DFT results

clean CoSi2(111) with the surface stacking sequence Si/Co/Si, surface Co atom (bonded to 7 Si, and to Cl of the adsorbate; 0.5 Å below the adsorbate-free surface's top heavy atom) beside reacted SiHCl3 (split into Cl2Si (on Co and Si), H (on Si) and Cl (on Co and Si)), adsorbed at a surface density of 0.91 × 10¹⁴ per cm² by r²SCAN+rVV10 (remark: other products may be lower) -> minimum Co–Si bond length 2.28 Å, Co-Si bond length (max) 2.38 Å, length of the Co-Cl bond to the adsorbed species 2.36 Å